Calculated properties

Compound & Space group & Functional & Energy relative to the Pm order with 44% unlike pairs [meV/atom] \\
\hline
ordered Ga0.5Al0.5P & Pmm2, No. 25 & PET-MAD-S 1.6 (machine-learned potential) & 0.762 \\